Calculated properties

Ta_Hf defect near the interface between amorphous HfO2 and the amorphous SiO2 beneath it, 0.1 Å into the amorphous HfO2 from interface 2, at a site bonded to 7 O; HSE06 (remark: one site in one model; the glass itself may hold the carrier; includes a wider rearrangement of the stack; not converged with the cell's size; this method missed its lab check; includes rebonding); vertical level above valence band of amorphous HfO2 (charge -4 to -3) 3.77 eV; relaxation energy after the vertical transition (charge -4 to -3) 1.74 eV; mass-weighted displacement ΔQ between the charge states (-3/-4) 19.1 amu^½ Å